First-principles data

an O dangling bond (backed by one Hf) near the interface of amorphous HfO2 on monolayer WSe2 (1.2 Å into the amorphous HfO2 from interface 1, total charge 0, reaction: O-H + H′2 → O-H′ + HH′) was studied in r2SCAN+rVV10 (remark: one path at one site in one model; not checked against measurements), where its ΔEIS relative to a lone neutral passivated DB and H2 gas equals -0.14 eV and its product-state energy referenced to the isolated neutral passivated defect and gaseous H2 equals -0.14 eV.
Interstitial O in zinc-blende GaSb (F-43m) (with the pure elements as reservoirs) was studied in DFT-HSE06 (remark: an unsure finite-size correction; a lower state may be missing; not checked against measurements), where its formation energy with the Fermi level at midgap equals -0.88 eV, its stable charge state q at midgap EF equals 0.00 e and its formation energy (charge 0, Fermi level at VBM) equals -0.88 eV.
the gas-phase silylation NbF5 + Si2H6 → Nb(SiH3)F4 + SiH3F was studied in ωB97X-D3(BJ), where its transition-state entropy at 298 K and 1 bar (relative to the separated reactants, singlet path) equals -172.7 J/(mol K) and its zero-point contribution to the transition-state enthalpy (relative to the separated reactants, singlet path) equals 10.0 kJ/mol.
Within optB88-vdW//rev-vdW-DF2, NHNH* dissociation to 2 NH* on Mo(111) (remark: not checked against measurements) is found to have a reaction energy at infinite separation of the adsorbed species of -2.03 eV.